First-principles data

compound	system	functional	remark	change in vacuum level on surface modification, aligned to the potential in the slab interior [eV]
hydroxylated (0001) face of hexagonal-phase La$_2$O$_3$ in a rearranged configuration with OH, after exchanging 2.5 OH per square nanometer for bromine	in-plane supercell area: 1.20 nm2	rev-vdW-DF2//r2SCAN+rVV10	a rebuilt layer, which a real surface needn't reach	1.38
hydroxylated monoclinic HfO$_2$($\bar{1}$11) with terminal and bridging OH coverages of 2.3 and 2.3 per nm², in which 4.6 OH per nm² have been replaced by Br	in-plane supercell area: 1.31 nm2	HSE06//r2SCAN+rVV10	-	1.13
H-covered Si(100) at 13.5 H atoms/nm², starting from the clean p(2×2) buckled-dimer surface	in-plane supercell area: 1.18 nm2	rev-vdW-DF2//r2SCAN+rVV10	a rebuilt layer, which a real surface needn't reach; r2SCAN+rVV10 missed its lab check on level shifts	-0.28
($\bar{1}$11) surface of monoclinic ZrO$_2$, bare at first, then loaded with 5.3 HBr per nm²	in-plane supercell area: 1.33 nm2	r2SCAN+rVV10	a rebuilt layer, which a real surface needn't reach	1.23
a rearranged form of amorphous Si3N4 with NH2 and NH, after replacing 1.7 NH2 per nm² by F	1.16 nm² cell	rev-vdW-DF2//r2SCAN+rVV10	one patch of a glass that a learned potential made	0.40
originally bare AlN(10$\bar{1}$0) in which 3.2 N per nm² were replaced by 3 Br apiece	in-plane supercell area: 0.93 nm2	r2SCAN+rVV10	a rebuilt layer, which a real surface needn't reach	1.12
initially clean (0001) facet of α-phase Al$_2$O$_3$ with HF adsorbed to a surface density of 15.3 × 10¹⁴ molecules/cm²	in-plane supercell area: 1.37 nm2	rev-vdW-DF2//r2SCAN+rVV10	a rebuilt layer, which a real surface needn't reach	1.09
fluorinated wurtzite-phase ZnO(10$\bar{1}$0) in a rearranged configuration carrying F, with O atoms replaced at an areal density of 0.7 nm⁻², each by 2 F	in-plane supercell area: 1.34 nm2	HSE06//r2SCAN+rVV10	a rebuilt layer, which a real surface needn't reach	-0.19
structurally rearranged OH-functionalized amorphous SiO$_2$ that has adsorbed 5.5 HF molecules per square nanometer	in-plane supercell area: 1.45 nm2	HSE06//r2SCAN+rVV10	a rebuilt layer, which a real surface needn't reach; one patch of a glass that a learned potential made	0.52
initially bare amorphous InGaZnO4, after adsorbing 1.7 HF per nm²	1.16 nm² cell	RPBE//r2SCAN+rVV10	a rebuilt layer, which a real surface needn't reach; one patch of a glass that a learned potential made	-0.46
hydroxyl-covered β-Ga$_2$O$_3$(010) (5.8 bridging and 5.8 terminal OH/nm²) after OH-to-F ligand exchange at 0.7 sites/nm²	in-plane supercell area: 1.37 nm2	r2SCAN+rVV10	-	0.26
initially bare rutile SnO2(110), after replacing 3.1 O per nm² by 2 Cl each	1.29 nm² cell	HSE06//r2SCAN+rVV10	sensitive to the slab's thickness	0.37